crystal, method, remark, result
monolayer antimonene on RhTe2, r²SCAN+rVV10 with HSE06 band edges, "this method failed a lab check: a barrier's change between two contacts, against spectra", Schottky barrier to the conduction band 0.897 eV; Schottky barrier to the valence band 0.572 eV
monolayer AlOCl stacked on monolayer PtO2, HSE06 with r²SCAN's spin-orbit shift, -, calculated Eg(PtO2) 3.43 eV; calculated Eg(AlOCl) 7.51 eV
1L-SnS on an Ir(100) electrode, r²SCAN+rVV10, the sheet didn't stay whole, work of adhesion W_adh for rigid separation 2.14 J/m2; interfacial spacing 2.29 Å; contact work function 5.75 eV; sheet-induced vacuum level shift -1.80 eV
hexagonal CrSb(0001) grown on rhombohedral Al2O3(0001), r²SCAN+rVV10, -, shortest interatomic distance across the interface 2.13 Å; interface dipole potential 0.239 eV
"R-3m CuInO2(01-12) on P-3m1 MgBe2N2(0001), fit 2", r²SCAN+rVV10 with HSE06 band edges, -, VBM of CuInO2 relative to MgBe2N2 -0.220 eV; CBM of CuInO2 relative to MgBe2N2 -3.96 eV
Gd on InGaP2(001), r²SCAN with HSE06 band edges, this method failed a lab check: a barrier's change between two contacts on one III–V crystal; this method failed a lab check: a barrier's change between two nitrides or other such compounds on Si or Ge; 4f levels left out, Schottky barrier to the conduction band 0.465 eV; Schottky barrier to the valence band 1.27 eV
monolayer LaOI stacked on monolayer GaS, r²SCAN+rVV10 with HSE06 band edges, -, CBM of LaOI relative to GaS 1.04 eV
I4/mcm CsN3(100) on Pnma SrTa2O6(101), r²SCAN+rVV10 with HSE06 band edges, -, VBM of CsN3 relative to SrTa2O6 1.34 eV; CBM of CsN3 relative to SrTa2O6 1.94 eV
orthorhombic BaPd(010) grown on cubic GaP(110), r²SCAN+rVV10, -, shortest interatomic distance across the interface 2.32 Å; interface dipole potential -2.55 eV
film of Sc0.5Sn0.5O1.07N0.46 on 4H-SiC, dielectric-dependent PBE0, a learned potential made the glass, calculated energy gap of the insulator 3.07 eV
Fm-3m Au(110) on Cmce FeSi2(110), r²SCAN+rVV10 with HSE06 band edges, this method failed a lab check: a barrier's change between two metals on one substrate, Schottky barrier to the conduction band 1.26 eV; Schottky barrier to the valence band 0.366 eV
Ge/Al0.6875Ga0.3125As on AlAs(110), HSE06+SOC, this method failed a lab check: barrier for electrons, CBM of Al0.6875Ga0.3125As relative to Ge 0.243 eV